DFT results

- orthorhombic SnPb$_3$SeTe$_2$S (space group Fmm2, No. 42): PET-OMat-S (machine-learned potential) (remark: doubtful: the cells may differ in a second way, such as a distortion that only some of them made, so their differences needn't come from the stated change) energy relative to the Pmm2 order with 46% unlike pairs -5.781 meV/atom